DFT results

PBE run on face-centered cubic barium finished: density of states within about 0.2 eV of the Fermi level = 1.675 states/eV per atom, mean Fermi velocity = 2.398 10⁵ m/s, Drude plasma energy (mean over directions) = 2.429 eV, resistivity times mean free path, ρλ (mean over directions) = 25.63 10⁻¹⁶ Ω m²
PBEsol run on TiF2 (titanium difluoride) in No. 225 (remark: without LO-TO splitting) finished: highest zone-center phonon frequency = 367 cm-1
PBEsol run on zinc-blende aluminum phosphide, at a pressure of 3 GPa (remark: without LO-TO splitting) finished: highest zone-center phonon frequency = 452 cm-1; vs experiment: AlP (zincblende, F-43m) at ambient pressure: zone-centre TO phonon 54.5 meV
LDA run on NaLiO in F-43m (remark: doubtful: the cell and its end members may not have kept one structure) finished: energy of mixing from Li2O and Na2O in the Fm-3m structure = 127.8 meV/atom
HSE06@PBE run on beta-lithium nitride, +1.5% axial strain in the [1-100] direction finished: calculated smallest direct gap = 3.333 eV
PBEsol+SOC run on CsCl-type SiRu in No. 221 finished: density of states within about 0.2 eV of the Fermi level = 0.130 states/eV per atom
r2SCAN run on L12 Ni3Sn finished: density of states within about 0.2 eV of the Fermi level = 0.653 states/eV per atom, mean Fermi velocity = 1.531 10⁵ m/s
PBE run on HfNbSi2 in R-3m finished: density of states within about 0.2 eV of the Fermi level = 0.575 states/eV per atom, mean Fermi velocity = 3.922 10⁵ m/s